Calculated properties

rhombohedral MgCd2Hg2Te5 in R3m, -1% biaxial strain in the (0001) plane; DFT-PBEsol; cell volume per atom: 33.7 Å^3/atom
delafossite CoPdO2; PET-OMAD-S (machine-learned potential); cell volume per atom: 10.1 Å^3/atom